Calculated properties

At the PET-MAD-S 1.6 (machine-learned potential) level, Hg3RbNa2BiAs (P3m1) (remark: without LO-TO splitting) shows a highest-frequency Γ mode without LO–TO splitting of 176 1/cm. According to hybrid DFT (HSE06), tetragonal Al₂CoFeIr₂Zr₂ (P4̄m2, tetragonal) (using the Ti₂FeIr₂CoAl₂ cell parameters) has a total magnetic moment per atom of 0.1 μ_B/atom. At the r2SCANh level, tetragonal CdLi₂S₄Sn (I4̄2m, tetragonal) shows a computed minimum direct band gap of 3.055 eV. In experiments on CdLi2S4Sn (orthorhombic, Pmn21), the band gap is 3.26 eV. At the PET-MAD-S 1.6+D3(BJ) (machine-learned potential) level, triclinic C₄H₅NO₄S (P1̄, triclinic) (+1% isotropic strain within the (100) plane) shows a strain energy Es of 0.117 meV atom⁻¹ and an average in-plane stress (tensile positive) of 0.187 GPa. At the hybrid DFT (HSE06) level, SiTe2 (I4/mcm) (at 4.5 GPa) shows a density of states N(E) averaged over approximately EF ± 0.2 eV of 0.237 states/eV per atom. At the DFT-PBEsol level, hexagonal CuO₂Tl (P6₃/mmc, hexagonal) (+1.5% isotropic strain within the (0001) plane) (remark: doubtful: the average over energy may be far from the value at the Fermi level itself, and can even change the other way) shows a density of states N(E) averaged over approximately EF ± 0.2 eV of 0.685 states/eV per atom. At the DFT-PBEsol level, GdY3Cu2O8 (Amm2) (+2% uniaxial strain along [010]) shows a density of states N(E) averaged over approximately EF ± 0.4 eV of 0.135 states/eV per atom, a spin polarization ratio near the Fermi energy of 8.31 %, a max. atomic spin moment ms of 6.842 Bohr magnetons, a strain energy Es of 5.149 meV atom⁻¹ and a uniaxial stress (+ tensile, − compressive) of 6.763 GPa. According to OFR2, trigonal C₂Ga₂TaZr₃ (P3̄m1, trigonal) (remark: doubtful: it includes the strain energy of another functional's geometry) has a heat of formation of -0.8 eV/atom. According to DFT (r2SCAN), orthorhombic AuTi₄ (Fmmm, orthorhombic) has a heat of formation of -0.2 eV/atom. According to MACE-MPA-0 (machine-learned potential), cubic Al₄MgY (F4̄3m, cubic) has a heat of formation of -0.3 eV/atom. According to DFT (LDA), monoclinic GeH₄ (germane) (C2/c, monoclinic) has a strong optical absorption onset E_onset at 10 μm⁻¹ of 3.087 eV, an optical reflectance for 589 nm light of 17.38 %, an optical constant n at 589 nm of 2.422, an extinction coefficient κ (λ = 589 nm) of 0.126, an optical constant n at 193 nm of 1.632 and an extinction coefficient κ (λ = 193 nm) of 1.079. At the r2SCAN-L level, monoclinic Ag₅LaTe₄ (C2/m, monoclinic) shows a hole eff. mass (directional harmonic avg.) of 0.133 m_e.